DFT results

1. C in #227, substitutional Er, in the q = -1 charge state: r²SCAN distance from Er to C (the 4 nearest C) 1.98 Å, stretching force constant between Er and C (the 4 nearest C) 32.7 eV/Å²